First-principles data

amorphous InZnO_x (In/Zn = 2/1), O atom (bonded to 3 In and 1 Zn; 3.24 Å from the defect) at an O vacancy (charge +2; the missing O was bonded to 3 In; nearest metals In at 1.9 Å, In at 2.2 Å, In at 2.5 Å, In at 3.0 Å and In at 3.2 Å) by r²SCAN (remark: not checked against measurements; a learned potential made the glass; without the cell's charged background, about 0.2 eV higher per unit of positive charge; with the core hole its sign may differ) => initial-state O 1s binding-energy shift (relative to its element's mean in the defect-free film) 0.04 eV, initial-state O 1s binding-energy shift (relative to the same atom without the defect) 0.04 eV
*CH₃OH → *CH₃O + *H on CO*-precovered Ir(111), 3.9 CO* nm⁻², simulation cell of 1.03 nm² in the surface plane by optB88-vdW//rev-vdW-DF2 (remark: the same calculation in rev-vdW-DF2 missed its lab check on clean surfaces' barriers; any barrier to entering the layer is left out) => energy of the transition state relative to the gas-phase reactant 0.15 eV
the aqueous cleavage of the Si-F bond of Si(OH)3-F by acid hydrolysis with H3O⁺, no further explicit waters, etchant at 1 mol/L, associative path by DLPNO-CCSD(T)/CBS//B3LYP-D4 plus ωB97M-V/SMD solvation (remark: this method missed its lab check; with so few waters the separated reactants lie too high, so the etchant seems too reactive) => Gibbs energy of the reactant complex relative to the separated reactants (25 °C) 6.8 kJ/mol, Gibbs energy of the first transition state relative to the separated reactants (Si-O forms and H transfer, 25 °C) 54.2 kJ/mol, Gibbs energy of the intermediate relative to the separated reactants (adduct, 25 °C) 31.1 kJ/mol, Gibbs energy of the second transition state relative to the separated reactants (Si-F breaks and H transfer, 25 °C) 153.4 kJ/mol, Gibbs energy of the product complex relative to the separated reactants (25 °C) 86.4 kJ/mol
otherwise H-covered Ge(110), reaction SiH2Br2(g) → SiH2Br* + Br* (dissociative adsorption) at two bonded surface atoms (bare Ge and bare Ge), 1.36 nm² cell by HSE06-D3(BJ)//r2SCAN+rVV10 with a ωB97M-V cluster correction (remark: not checked against measurements) => adsorption energy before reaction (negative if bound) -0.57 eV, reaction energy (from the separated reactants to the product) -2.01 eV
H adsorbed on clean InP(110), coverage 10.9 nm⁻², reaction H(g) → H(surface), lateral cell area of 1.47 nm² by RPBE//r2SCAN+rVV10 (remark: r2SCAN+rVV10 missed its lab check on metals; a rebuilt layer, which a real surface needn't reach) => mean reaction energy (from zero up to this coverage) -2.27 eV
baddeleyite-type hafnium oxide, W-Mg pair (W_Hf–Mg_Hf), charge +1, spin 1/2, about C1 symmetry, nucleus: Hf with 7 O at 2.03 to 2.21 Å, 2.17 Å from the atom with the most spin by HSE (remark: this charge is never the stable one; the isotropic part lacks core polarization) => principal ¹⁷⁷Hf hyperfine value (smallest in size) -17.5 MHz, principal ¹⁷⁷Hf hyperfine value (middle in size) -18.2 MHz, principal ¹⁷⁷Hf hyperfine value (largest in size) -20.5 MHz
gaseous In(OEt), name: ethoxoindium by binary-encounter-Bethe (BEB) theory on G0W0 levels//ωB97X-D3(BJ) (remark: not checked against measurements) => total electron-impact ionization cross section at 70 eV 12.5 Å², total electron-impact ionization cross section at 100 eV 12.3 Å², total electron-impact ionization cross section at 200 eV 10.1 Å², total electron-impact ionization cross section at 500 eV 6.15 Å², total electron-impact ionization cross section at 1000 eV 3.80 Å²
SnSSe (S-Sn-Se from the bottom) on SnS₂ bilayer in AbC BcA stacking, registry given bottom first, anions in caps, strained to a shared lattice constant a by HSE06-D3(BJ) on r2SCAN+rVV10 geometries (remark: not checked against measurements; sensitive to the layer spacing, which this method didn't relax) => energy relative to AbC AbC stacking 17.44 meV per unit cell
reduced-density amorphous InGaZnO₄ (ρ = 5.24 g cm⁻³), In atom (bonded to 4 O; 3.96 Å from the defect) at an O vacancy (charge +2; the missing O was bonded to 1 In, 1 Ga and 1 Zn; nearest metals Zn at 1.8 Å, In at 2.3 Å, Ga at 2.5 Å, Ga at 3.5 Å and In at 4.0 Å) by HSE06 on r2SCAN geometries (remark: such values missed their lab check, which had only other elements; a learned potential made the glass; includes a lasting rearrangement of the glass) => quadrupole coupling C_Q of ¹¹⁵In -157 MHz
supported Ag_6 cluster on W(110) with a half-monolayer (2×1) adlayer of O in 3-fold hollows, adsorption only, no surface reaction by r2SCAN+rVV10 (remark: this method missed its lab check; a larger cell may hold a lower, longer shape; the flat form isn't level) => energy of the heaped or upright form less the flat-lying form 0.00 eV
a 2-atom Pd cluster on θ-TaN(0001), with a full layer of NH in the places of the next N, lowest form found, unreacted with the surface by RPBE (remark: the same calculation in r2SCAN+rVV10 missed its lab check; rests on an intact structure that is metastable against reacting with the surface; the flat form may be barely stable, or a saddle; an idealized termination; the flat form isn't level) => binding energy per atom against isolated adatoms (positive if bound) 0.44 eV, energy to detach one atom as an isolated adatom 0.88 eV, binding energy per atom against free atoms (positive if bound) 0.78 eV
amorphous In-Ga oxide (In:Ga = 1:5), O atom (bonded to 3 Ga; 2.97 Å from the defect) at an O vacancy (charge 0; the missing O was bonded to 3 Ga; nearest metals Ga at 1.5 Å, Ga at 1.6 Å, Ga at 2.1 Å, Ga at 3.3 Å and Ga at 3.4 Å) by r²SCAN (remark: not checked against measurements; a learned potential made the glass; with the core hole its sign may differ) => initial-state O 1s binding-energy shift (relative to its element's mean in the defect-free film) 0.10 eV, initial-state O 1s binding-energy shift (relative to the same atom without the defect) -0.22 eV
amorphous multicomponent oxide with In, Ga and Zn cations in a mole ratio of 2:1:3, O atom (of a hydroxyl; neighbours Zn at 2.05 Å (which has 4 O), In at 2.20 Å (6 O), In at 2.50 Å (6 O); H at 0.970 Å; 0.97 Å from the defect) at interstitial H (charge +1; as a hydroxyl; nearest metals Zn at 2.4 Å, In at 2.5 Å, Zn at 2.7 Å, In at 2.7 Å and Ga at 3.0 Å) by LAK on r2SCAN geometries (remark: such values missed their lab check; a learned potential made the glass; includes a lasting rearrangement of the glass) => quadrupole coupling C_Q of ¹⁷O -6.51 MHz, field-gradient asymmetry η 0.19
amorphous multicomponent oxide with In, Ga and Zn cations in a mole ratio of 2:3:1, In atom (with a share of the trapped electrons; neighbours O at 2.16, 2.21, 2.22, 2.30 and 2.38 Å; nearest metal Ga at 2.72 Å; 2.41 Å from the defect) at an O vacancy (charge 0; the missing O was bonded to 2 In and 1 Ga; nearest metals Ga at 1.5 Å, In at 2.4 Å, In at 2.5 Å, Zn at 2.9 Å and Ga at 2.9 Å) by r2SCAN ΔSCF (remark: not checked against measurements; a learned potential made the glass) => core-level In 3d binding-energy shift (relative to its element's mean in the defect-free film) -0.72 eV
transition state no. 3 in the aqueous HF₂⁻ reaction that cleaves the homonuclear Si-Si bond of Si(OH)₃-SiH₂F, a silicon cluster model, 3 further explicit waters, etchant at 1 mol/L, associative path; at this point: H transfer by ωB97M-V/SMD//B3LYP-D4 => intrinsic atomic orbital charge on the central Si 1.96 e, intrinsic atomic orbital charge on the leaving Si 0.50 e
SiH(GeH₃)(OH)–GeH₃ + H₃O⁺(aq) (Si–Ge acid hydrolysis, SiGe cluster model), reactants plus 3 explicit H2O, etchant conc. 1 M, direct non-adduct route by ωB97M-V/SMD//B3LYP-D4 (remark: this method missed its lab check; probably too high, as the hydronium must stay beside the bond) => electronic energy of the reactant complex relative to the separated reactants -37.3 kJ/mol, electronic energy of the first transition state relative to the separated reactants (Si-O forms, Si-Ge breaks and H transfer) 63.7 kJ/mol, electronic energy of the intermediate relative to the separated reactants (with the bond broken and a new group on the center) 54.7 kJ/mol, electronic energy of the second transition state relative to the separated reactants (2 H transfers) 61.9 kJ/mol, electronic energy of the product complex relative to the separated reactants -99.9 kJ/mol